Calculated properties

Compound	Case	Theory	Remark	Result
aqueous oxidation of the Si-H bond of Si(SiH3)(CH3)(OH)-H (a cluster model of silicon with carbon) by H2O2	stepwise oxidative pathway, 1 M etchant, 3 added explicit waters	LC-ωPBE-D3(BJ)/SMD//B3LYP-D4	this method missed its lab check; the change with temperature is unreliable	log10 of the Eyring rate per bond in s⁻¹ (80 °C, 1 mol/L of etchant) -8.2
D03 Cu3Al	-	r2SCAN + SOC	not checked against measurements; the lattice has imaginary phonons at 295 K in one or more functionals	product ρλ of resistivity and mean free path (constant mean free path) 7.17 ×10⁻¹⁶ Ω m²
HfF4(100) carrying one additional HfF4 formula unit	reaction Hf* + F* + Zn(C2H5)2(g) → Hf(C2H5)* + ZnF(C2H5)(g) at the added Hf atom (originally bonded to 6 F), A = 1.52 nm² per surface cell	ωB97M-V//r2SCAN+rVV10	not checked against measurements	reaction energy of the ligand's uptake 1.10 eV
pair of neutral B and Ca atoms in vacuum	lowest-lying state found, measured from the free-atom dissociation limit	scalar-relativistic LDA	not checked against measurements	interaction energy (0.35 Å apart) 698.7 eV; interaction energy (0.4 Å apart) 501.4 eV; interaction energy (0.45 Å apart) 372.9 eV; interaction energy (0.5 Å apart) 286.3 eV; interaction energy (0.6 Å apart) 177.9 eV; interaction energy (0.7 Å apart) 109.6 eV
single Cu adatom on a bilayer of Ni adopting the in-plane lattice of Cu(100)	-	transition-state theory on r2SCAN+rVV10 with PBEsol's prefactor	not checked against measurements; the added element's arrangement is assumed; the prefactor is assumed, and may be tenfold off	rate per path of exchange with a surface atom (25 °C) 1.5e-05 s⁻¹; rate per path of exchange with a surface atom (100 °C) 0.046 s⁻¹; rate per path of exchange with a surface atom (250 °C) 450 s⁻¹; rate per path of exchange with a surface atom (400 °C) 72000 s⁻¹
gas-phase dissociative ionization e⁻ + SnMe3(OAc) → SnMe3 + OAc⁺ (rearranged) + 2 e⁻	-	B2GP-PLYP-D3(BJ)//ωB97X-D3(BJ)	not checked against measurements	thermochemical threshold energy at 0 K 11.77 eV
a-InGaO (In:Ga = 1:1)	O atom (of a hydroxyl; neighbours In at 2.07 Å (which has 4 O), In at 2.18 Å (5 O); H at 0.981 Å; 0.98 Å from the defect) at interstitial H (charge +1; as a hydroxyl; nearest metals In at 2.6 Å, In at 2.7 Å, Ga at 2.8 Å, In at 2.8 Å and Ga at 2.9 Å)	r2SCAN with half a core hole	such values missed their lab check; a learned potential made the glass	shift of the onset of the O K-edge absorption (relative to the same atom without the defect) 2.58 eV; shift of the centroid of the O K-edge absorption (relative to the same atom without the defect) 1.77 eV
monoclinic (P21/c) Hf0.5Zr0.5O2 with Co on 9.38% of the cation sites and compensating vacancies on 4.69% of the O sites	stress-free, one quasi-random Zr15Hf14Co3O61 cell	HSE06 on r2SCAN+rVV10 geometries	not checked against measurements	energy relative to the polar Pca21 phase -60.7 meV per formula unit
OH-terminated α-cristobalite SiO2(101), 4.9 single SiOH/nm²	reaction O-Hf(MeCp)2(OMe)* + H → O-Hf(MeCp)2* + MeOH (ligand's removal by a hydrogen atom; following O-H* + Hf(MeCp)2Me(OMe) → O-Hf(MeCp)2(OMe)* + CH4; the grafted Hf is bonded to one O of the surface), lateral cell area of 1.63 nm²	HSE06-D3(BJ)//r2SCAN+rVV10	not checked against measurements	reaction energy (from the separated reactants to the separated products) -0.10 eV
gas-phase reaction TaHF4 → TaF4 + H	-	a collision-limit estimate on ωB97M(2)//PBE0-D3(BJ)	not checked against measurements	log10 of an upper bound on the high-pressure rate constant in s⁻¹ (200 °C) -15.2; log10 of an upper bound on the high-pressure rate constant in s⁻¹ (300 °C) -9.6; log10 of an upper bound on the high-pressure rate constant in s⁻¹ (400 °C) -5.7
InGaZnO4 in the amorphous phase	O atom (of a hydroxyl; neighbours Zn at 1.94 Å (which has 4 O), In at 2.14 Å (6 O), Zn at 2.14 Å (5 O); H at 0.986 Å; 0.99 Å from the defect) at interstitial H (charge +1; as a hydroxyl; nearest metals In at 2.4 Å, Zn at 2.5 Å, Zn at 2.6 Å, In at 2.6 Å and Ga at 2.7 Å), broadening = 1 eV, energy calibrated to expt. ZnO peak	r2SCAN with half a core hole	not checked against measurements; a learned potential made the glass	peak cross-section of the O K-edge absorption (1st of 2 peaks) 0.68 Mb; peak cross-section of the O K-edge absorption (2nd of 2 peaks) 1.85 Mb
gaseous HfMe⁻	triplet, anion of: methylhafnium	ωB97X-D3(BJ)	more diffuse functions might bind the anion more; the ion is at best metastable	Hf-C distance 2.250 Å
gaseous SbMe2(SMe)	name: (methanethiolato)dimethylantimony	ωB97M-V//ωB97X-D3(BJ)	-	Sb 5p share of the extra electron's orbital in the relaxed anion 62 %; S 3p share of the extra electron's orbital in the relaxed anion 25 %; share of the extra electron's orbital in the relaxed anion that lies outside the free atoms' occupied shells 6 %; root-mean-square radius of the extra electron's orbital in the relaxed anion 2.5 Å
tetragonal (P4mm) PbTiO3(001) sandwiched between short-circuited Ir(001) electrodes	17 cation planes thick, ending in PbO, fcc Ir strained to fit the film, abrupt single-domain model	TASK on r2SCAN+rVV10 geometries	the same calculation in r2SCAN+rVV10 missed its lab check; includes any change in the interface's bonding	change in the electron barrier on polarization switching (pointing away from the electrode minus toward it) -0.16 eV
Si30C10O55H30 model of organosilicate glass (SiCOH) with a methyl-to-silicon ratio of 1:3	one Cl2 molecule, diffusion bottleneck in a single cell, its center 0.96 Å from the closest atom of the guest-free glass, closest contact d(Cl–H) = 2.58 Å	rev-vdW-DF2 on r2SCAN+rVV10 geometries	not checked against measurements; the glass is a bond-switching model; a lower path may be missing	barrier to permeation (highest point of the easiest path through the glass, relative to the free gas) 0.47 eV; barrier to diffusion (highest point of the easiest path through the glass, relative to the lowest site) 1.05 eV
GaN(0001), with three Cl for every four top Ga atoms	etch step *GaCl + *N + HF(g) + HF(g) → *GaCl-F + *N-H + HF(g) (HF splitting its H-F bond over GaCl and N, with a second HF as the proton's relay), 1.05 nm² cell, N site starting with 1.93, 1.94, 1.95 and 1.98 Å bonds to Ga	RPBE//r2SCAN+rVV10	not checked against measurements; other bonds change too; the polar slab has an unscreened field	co-adsorption energy of both molecules before reaction (negative if bound) 0.29 eV; reaction energy (from the separated reactants to the separated products, at the best site found) 1.27 eV